formula	system	theory	remark	electric quadrupole coupling constant C_Q of the O-17 nucleus [MHz]
low-density amorphous InGaZnO4 (5.24 g/cm³)	O atom (bonded to 2 In and 2 Zn; 3.02 Å from the defect) at an O vacancy (charge +2; the missing O was bonded to 1 Ga and 2 Zn; nearest metals Zn at 2.1 Å, Zn at 3.1 Å, Zn at 3.3 Å, Zn at 3.4 Å and In at 3.4 Å)	LAK on r2SCAN geometries	such values missed their lab check; a learned potential made the glass; includes a lasting rearrangement of the glass; the sign means little, as η is near 1	2.38